Formula, Symmetry, Case, Theory, Remark, Result
LaRhSi2, P21/m, "(100) surface, 8.8 Å film", DFT-HSE06, doubtful: it includes the strain energy of another functional's geometry, surface energy γ 1.33 J/m²
RuCo2Cu, I-4m2, "neutral Cu vacancy, 36-atom cell", DFT-r2SCAN, -, mean radial shift ⟨Δr⟩ of the defect's first neighbours (negative if inward) -0.033 angstrom; largest displacement magnitude among host-lattice atoms 0.069 angstrom
SnPt2SSe5, P3m1, "neutral Se vacancy (site 3 of 5), 36-atom cell", r2SCAN+D3(BJ), -, mean radial shift ⟨Δr⟩ of the defect's first neighbours (negative if inward) -0.017 angstrom; largest displacement magnitude among host-lattice atoms 0.672 angstrom
NiMgO3, "R-3, rhombohedral", "(0001) surface plane, 13.5 Å slab", DFT (LDA), -, E_vac − E_CBM 6.01 eV